Q: What does HSE06 give for a zinc–lithium defect pair (Zn(Al)–Li(Al)) in aluminum nitride (charge 0, spin 3/2, about Cs symmetry, nucleus: Li with 4 N at 1.96 to 2.13 Å, part of the defect, 2.13 Å from the atom with the most spin)?
A: The smallest-magnitude principal value of the ⁷Li hyperfine tensor is -1.77 MHz, the intermediate-magnitude principal value of the ⁷Li hyperfine tensor is 2.12 MHz and the largest-magnitude principal component of the ⁷Li HFC tensor is 2.95 MHz.